compound	space group	system	functional	remark	result
La2YAl3O9	Cmmm	+2% biaxial strain in the (001) plane	GGA-PBE	-	longest Al bond length in the first coordination shell 1.947 Å; strain component in the direction normal to (001) -1.388 %
Ti2WAl5	Pmm2	+2% biaxial strain in the (001) plane	GGA-PBEsol	-	longest Al bond length in the first coordination shell 2.944 Å; strain component in the direction normal to (001) -2.109 %
Al4N3F3	C2	biaxial ε∥ = -1%, (001) plane	GGA-PBE	-	longest Al bond length in the first coordination shell 2.106 Å; strain component in the direction normal to (001) 0.570 %
AlSb	Pmmn	-0.8% biaxial strain in the (100) plane	GGA-PBE	-	longest Al bond length in the first coordination shell 2.918 Å; strain component in the direction normal to (100) 0.641 %
Ga2Al6P7N	Cm	applied [001]–[010] shear of +3%	GGA-PBE	doubtful: the result may have an error that comes from the set-up or the analysis	longest Al bond length in the first coordination shell 2.366 Å